Computed values

At the M11-L level, L12 Pt3Ag (Pm-3m) (remark: doubtful: the k-mesh, or the interpolation on it, may be too coarse) shows an electronic DOS in a window of about ±0.2 eV centered on the Fermi energy of 0.819 states/eV per atom.
According to rev-vdW-DF2, PtCuAl (Imma) (at 5 GPa) has an electronic DOS in a window of about ±0.2 eV centered on the Fermi energy of 0.373 states/eV per atom.